formula & space group & case & functional & result \\
\hline
AuSi$_{2}$P$_{3}$ & No. 9 & - & r2SCAN+rVV10 & density 5.06 g/cm³; energy above competing phases 22 meV/atom; cohesive energy 4.18 eV/atom \\
Cs2GeTe3 & C2/m & (001) surface & r2SCAN+rVV10 & surface energy 0.2 J/m2 \\
TaAcO$_{4}$ & No. 88 & - & DFT-HSE06 & computed band gap 6.6 eV \\
Zr$_{12}$Mg$_{3}$N$_{16}$ & No. 166 & - & DFT-r2SCAN & contrast of the reflectance between polarisations at 633 nm 5 points; mean ε2 of the transitions between bands from 800 to 2500 nm 1.5; mean absorption of a small sphere in water from 700 to 1350 nm 31.8 μm² per μm³; mean absorption of a small sphere in water from 400 to 700 nm 12.1 μm² per μm³ \\
Hf$_{4}$Te$_{3}$Se$_{5}$ & No. 160 & - & r2SCAN's bands fitted to HSE06's (with spin-orbit coupling) & band gap of the bands used, in HSE06 with spin-orbit coupling, negative for an overlap 0.04 eV \\
Zn2SbI & I-42d & temperature: 300 & Boltzmann equation in PET-MAD, on a structure that the potential relaxed and DFT didn't & share of the lattice thermal conductivity that is tunnelling between modes at 300 K by the Boltzmann equation in a learned potential 13.52 %; share of the heat-carrying phonons' scattering that is by four-phonon collisions at 300 K by the Boltzmann equation in a learned potential 16.4 %; free path beyond which half of the heat is carried at 300 K by the Boltzmann equation in a learned potential 16.1 nm; lattice thermal conductivity along a at 300 K by the Boltzmann equation in a learned potential 0.98 W/(m K); lattice thermal conductivity along b at 300 K by the Boltzmann equation in a learned potential 0.98 W/(m K); lattice thermal conductivity along c at 300 K by the Boltzmann equation in a learned potential 0.95 W/(m K) \\
ScNb$_{2}$MoC$_{3}$H & No. 160 & spin-orbit: if heavy & isotropic Eliashberg theory in r2SCAN & superconducting temperature by isotropic Eliashberg theory in r2SCAN, with any correction for spin-orbit coupling 16.6 K \\
KGeH3 & Pnma & - & DFT-r2SCAN & volume 17 Å³/atom \\
Y$_{2}$S$_{3}$ & No. 176 & - & DFT-r2SCAN & net moment 0.0 μB/atom \\
Sr$_{3}$La$_{2}$Al$_{2}$O$_{11}$ & No. 15 & - & DFT-HSE06 & computed least direct gap 5.20 eV \\
ScCuSe$_{2}$ & No. 156 & temperature: 300 & DFT-r2SCAN & lattice thermal conductivity along c at 300 K by the Boltzmann equation in r2SCAN 2.76 W/(m K) \\
AgIr3O8 & C2/m & no spin & DFT-r2SCAN & density 10.23 g/cm³; cohesive energy 4.62 eV/atom; states at Fermi level 0.675 per eV per atom \\